Compound & Symmetry & System & Method & Remark & Result \\
\hline
restructured amorphous Si3N4 surface bearing NH2 and NH following uptake of 1.7 HCl per nm² & - & reaction HCl(g) → HCl(surface, split or whole), 1.16 nm² cell & RPBE//r²SCAN+rVV10 & not checked against measurements; a rebuilt layer, which a real surface needn't reach; its edge-sharing tetrahedra may be unusually reactive; one patch of a glass that a learned potential made & mean reaction energy (from zero up to this coverage) -1.27 eV; mean reaction energy (from 0.9 per nm² up to this coverage) -0.86 eV \\
Si(GeH3)F2-GeH3 + H2O2 reaction in water (Si–Ge bond oxidation, cluster model of SiGe) & - & 3 further explicit waters, etchant at 1 mol/L, multistep oxidation & r²SCAN-D4/SMD//B3LYP-D4 & this method missed its lab check; the change with temperature is unreliable; ωB97M-V's barriers for Ge and SiGe are far above those from measured etch rates & log10 of the Eyring rate per bond in s⁻¹ (80 °C, 1 mol/L of etchant) 7.1 \\
[Ru(NH3)3(OH)(H2O)2]+ in aqueous media & - & octahedral, singlet & ωB97M-V/SMD//B3LYP-D4 with no outer waters & - & intrinsic atomic orbital charge on Ru 0.78 e; mean intrinsic atomic orbital charge per ammonia ligand 0.22 e; mean intrinsic atomic orbital charge per water ligand 0.11 e; intrinsic atomic orbital charge on the hydroxide ligand -0.66 e; intrinsic atomic orbital charge on the most positive H 0.430 e \\
the reaction Al(CH3CH(CH3)O)Cl* → AlCl* + CH3CH(CH3)O* on Al-terminated Al3Ti(110) & - & - & optB88-vdW//rev-vdW-DF2 & the same calculation in rev-vdW-DF2 missed its lab check; the saddle has no imaginary mode on a rigid slab & activation barrier from the adsorbed reactant 0.73 eV \\
Si(110) slab with H atoms on the remaining surface sites & - & gain peak (mostly the antisymmetric stretch of H bonded to two Si) in the infrared difference spectrum (after less before, reacting groups only, field normal to the surface, 20 cm-1 line width) of the step Si2H5* → SiH* + SiH4(g) (at two bonded surface atoms (Si-Si2H5 and Si-H)), 1.3 nm² cell & r²SCAN+rVV10 & the product may have lower forms & harmonic wavenumber 1332 cm-1 \\
CH2CNH adsorbed on Al-terminated RuAl(100) & - & - & rev-vdW-DF2 & this method missed its lab check on binding energies & harmonic free energy of adsorption at 10 Pa (200 °C) -1.03 eV; harmonic free energy of adsorption at 10 Pa (300 °C) -0.75 eV; harmonic free energy of adsorption at 10 Pa (400 °C) -0.46 eV \\
PtAl2 & Fm-3m & Al(Pt) & PBEsol + dilute-defect thermodynamics & not checked against measurements & effective (Arrhenius) formation energy at 300 °C (stoichiometric crystal) 1.13 eV; effective (Arrhenius) formation energy at 300 °C (0.2 at.% excess Al) 0.05 eV; effective (Arrhenius) formation energy at 300 °C (0.2 at.% excess Pt) 1.66 eV \\
otherwise clean Si0.25Ge0.75(001)-(2×1) strained to the Si lattice constant (−3.0%) & - & reaction H* + H* → H2(g) (recombinative desorption) at neighbouring atoms of two dimers in one row (Si-H and Si-H), 2.36 nm² cell & rev-vdW-DF2//r²SCAN+rVV10 & r2SCAN+rVV10 missed its lab check on barriers; a state with two lone dangling bonds may have a lower, spin-polarized form; one random arrangement of the alloy & activation barrier 1.74 eV; reverse barrier (from the adsorbed products) 0.35 eV \\
gaseous SbI3 & - & from the crystal with space group R-3, 2 formula units per primitive cell & rev-vdW-DF2 & the crystal's bond lengths may be wrong, to judge by measurements & dipole moment 1.53 D; lowest harmonic wavenumber 50 cm-1; mean Sb-I bond length 2.753 Å \\
MoO3 adsorbed on the Mo(321) surface & - & - & rev-vdW-DF2 & - & zero-point energy change on adsorption 0.03 eV; net Bader charge on the adsorbate -1.62 e; work function change on adsorption (one adsorbate per 1.11 nm²) 0.17 eV; highest harmonic wavenumber of the adsorbate 678 cm-1 \\
Ge(100)-(2×1) slab fully Cl-capped at the dimers, one Cl per dimer atom & - & etch step H(g) → H (on its neighbour Ge), with the surface's Ge-Ge parted (the first reaction of H• near the Ge-Ge back bond of (*Ge)2GeCl2; once the site has reacted with 1 Cl2), 1.28 nm² cell & transition-state theory on RPBE//r²SCAN+rVV10 & r2SCAN+rVV10 missed its lab check on barriers; a lower path may exist; another bond may react more easily; includes the strain of a crowded layer; semilocal DFT tends to lower or remove radicals' barriers; the saddle may be that of another motion & log10 of the rate of crossing the barrier in s⁻¹ (from the gas at 1 Torr, per free site, 25 °C) 1.8; log10 of the rate of crossing the barrier in s⁻¹ (from the gas at 1 Torr, per free site, 250 °C) 3.3; log10 of the rate of crossing the barrier in s⁻¹ (from the gas at 1 Torr, per free site, 600 °C) 4.2 \\
cubic BAs & F-43m & Ga(B), neutral, 1e20 defects/cm³ & HSE06 (partly with r²SCAN force constants) + T-matrix and Boltzmann transport & the same calculation in r2SCAN missed its lab check & lattice thermal conductivity at 200 K 244 W/(m K); lattice thermal conductivity at 400 K 154 W/(m K); lattice thermal conductivity at 600 K 121 W/(m K) \\
bare ruthenium(0001) & - & tricarbonyl(1,3-cyclohexadiene)ruthenium adsorbed on a full inhibitor layer of pyridine (bound by pyridine → pyridine*; 2.5 per nm²), less one molecule per cell,, 1.57 nm² cell & rev-vdW-DF2//r²SCAN+rVV10 & not checked against measurements & molecular adsorption energy (negative if bound) -3.38 eV \\
amorphous GaZnO_x (Ga/Zn = 1/5) & - & Ga atom (bonded to 4 O; 3.13 Å from the defect) at interstitial H (charge -1; as H on metal; nearest metals Ga at 1.6 Å, Zn at 2.0 Å, Zn at 2.8 Å, Zn at 2.9 Å and Zn at 3.1 Å) & HSE06 on r²SCAN geometries & such values missed their lab check; a learned potential made the glass; usually not the lowest form at this charge; includes a lasting rearrangement of the glass & quadrupole coupling C_Q of ⁷¹Ga -20.0 MHz \\
the reaction CH3CH2C* → CH3CHC* + H* on Co(0001) & - & - & optB88-vdW//rev-vdW-DF2 & not checked against measurements & reaction energy (each species adsorbed separately) 0.12 eV \\
atomic H adsorbed on fluorinated bixbyite Y2O3(111), with 3.1 bridging F per nm² & - & coverage 0.52 per nm² & r²SCAN+rVV10 & - & deformation energy of the surface 1.49 eV; interaction energy of the deformed adsorbate and surface -2.76 eV; nonlocal dispersion term of the adsorption energy -0.06 eV; zero-point energy change on adsorption 0.30 eV; highest harmonic wavenumber of the adsorbate 3667 cm-1 \\